[PET-OMAD-S (machine-learned potential)] Cs₂PbGeBr₆ in I4/m (remark: doubtful: the cell and its end members may not have kept one structure): mixing enthalpy with respect to I4/mcm CsPbBr₃ and I4/mcm CsGeBr₃ = 5.588 meV/atom